Calculated properties

When the (100) surface of MgLaSn [I4/mmm] (9.1 Å film) is calculated with DFT-LDA, the work function is 3.54 eV.
When the (010) surface of RhCo4Pt3 [C2/m] (5.3 Å film) is calculated with r²SCAN, the work function is 4.78 eV.
When a (100) film of HfWSi (thickness ~10 Å, Zr replacing the outermost Hf atoms) is calculated with r²SCAN, the work function is 3.16 eV.
When the (110) surface plane of Ti₂Nb₃N₅ [I4/mmm] (8.6 Å thin film) is calculated with BEEF-vdW, the work function is 3.23 eV.
When the (101) surface plane of RuNi₄Al₅ [P4/mmm] (11.4 Å thin film) is calculated with r²SCAN, the work function is 4.38 eV.
When the (100) surface plane of CaPtGeSi₂ [I4mm] (8.5 Å thin film) is calculated with GGA-PBEsol, the work function is 4.29 eV.
When the (010) surface of Ti5MoC6 [C2/m] (9.1 Å film) is calculated with r²SCAN, the work function is 3.52 eV.
We ran rVV10 on a sheet of MnNb₂S₆ [C2/m] (number of layers: 1) (remark: not the ground state) and found that its work function is 5.93 eV.